DFT results

yttrium nitride Y5N (R-3m), P substitutional on N, substituted fraction x = 1/4 by MS-B86bl → density of states N(E) averaged over approximately EF ± 0.4 eV 1.166 states/eV per atom